DFT results

[PBEsol] LaAu2 (Imma), (110) surface, 3.9 Å film: work function φ = 3.34 eV